Computed values

- CuNiInSb (P21), 2 + 2 superlattice: GGA-PBE average distance between Ni and its 9 nearest neighbours 2.683 angstrom